When a surface Hf atom (bonded to 6 O, and to O of the adsorbate; 3.1 Å below the adsorbate-free surface's top heavy atom) beside intact adsorbed SOCl2 on OH-terminated amorphous HfO2 (6.7 OH nm⁻²) (0.84 nm⁻² coverage) is calculated with PBEsol ΔSCF on r2SCAN+rVV10 geometries (remark: its lab check passed, but had no case like this; one small patch, and a learned potential made the glass; at best metastable, as a reacted form is lower; less sure for a transition metal in a compound), the core-level Hf 4f7/2 binding-energy shift (relative to the substrate's own line) is 0.38 eV.